SnHfSi2O8 (Cmm2, No. 35) / PET-OMAD-S (machine-learned potential) (remark: without LO-TO splitting) / ω_max(Γ): 858 cm^-1